First-principles data

Crystal & Symmetry & Functional & Calculated band gap E$_{g}$ [eV] \\
\hline
monoclinic Cs$_{3}$Ta$_{2}$As$_{4}$O$_{12}$Cl & P2$_{1}$/m & DFT-r2SCAN & 3.67 \\
double perovskite NaBa$_{2}$ReO$_{6}$ & - & DFT-HSE06 & 3.30 \\